Computed values

gas-phase bond fission of WFCl3 yielding WFCl2 + Cl | PBE0-D3(BJ)//ωB97X-D3(BJ) (remark: not checked against measurements) | dissociation energy at 0 K: 3.80 eV